Computed values

When a sulfur-on-nitrogen substitution in HfNbCN [P3m1, no. 156] (1 in 9) is calculated with DFT (PBE) (remark: doubtful: it includes the strain energy of another functional's geometry), the substitution energy E_sub is 2.32 eV.

When an aluminum-on-germanium substitution in GeSi3C3Sn [P3m1, no. 156] (1 in 4) is calculated with DFT (PBEsol), the substitution energy E_sub is 0.04 eV.

We ran DFT (PBEsol) on a silicon-on-aluminum substitution (site 4 of 4) in TiTaAl4 [Amm2, no. 38] (1 in 24) and found that its substitution energy E_sub is -0.03 eV.

We ran DFT (PBE) on Sc substituting for Ti in TiCoNiSi3 [R3m] (under -1% of biaxial strain in the (0001) plane (on the ordered crystal's own axes), 1 in 4) and found that its substitution energy E_sub is 0.57 eV.

We ran DFT (r2SCAN) on an arsenic-on-selenium substitution in Sn2CdSeTe2 [P3m1, no. 156] (1 in 4) and found that its substitution energy E_sub is 1.08 eV.

We ran DFT (PBEsol) on a silicon-on-aluminum substitution in RhAl2 [Fm-3m, no. 225] (1 in 16) (remark: doubtful) and found that its substitution energy E_sub is -0.06 eV.

We ran DFT (PBE) on a bromine-on-sulfur substitution (site 2 of 2) in ordered PbS0.75Se0.25 [R-3m, no. 166] (1 in 12) (remark: doubtful) and found that its substitution energy E_sub is 0.11 eV.

When a molybdenum-on-vanadium substitution in SbVSe4 [P-6m2, no. 187] (1 in 4) is calculated with SevenNet-0 (machine-learned potential) (remark: doubtful: it includes the strain energy of another functional's geometry), the substitution energy E_sub is 0.04 eV.

When a carbon-on-nitrogen substitution (site 6 of 6) in InAl5N6 [P3m1, no. 156] (1 in 24) is calculated with MACE-MPA-0 (machine-learned potential), the substitution energy E_sub is 2.89 eV.

When a phosphorus-on-carbon substitution in Ta2W3CN4 [P-6m2, no. 187] (1 in 4) is calculated with DFT (PBEsol), the substitution energy E_sub is 1.24 eV.

We ran WC on a zinc-on-gallium substitution (site 1 of 2) in InGa2P3 [P3m1, no. 156] (1 in 8) (remark: doubtful: it includes the strain energy of another functional's geometry) and found that its substitution energy E_sub is 0.79 eV.

When Bi substituting for Ge in GeSiC2 [P-4m2] (1 in 8) is calculated with DFT-LDA, the substitution energy E_sub is 4.94 eV.